The In(Sn)–V(O) pair in romarchite (tin monoxide) (charge state +1) was studied in r2SCAN meta-GGA (remark: such values missed their lab check, which had only other elements), where its Sn 3d BE shift vs. defect-free bulk in the initial-state approximation (single atom 4.8 Å from the defect centre, higher-valued of 2 environments at this distance) equals 0.30 eV.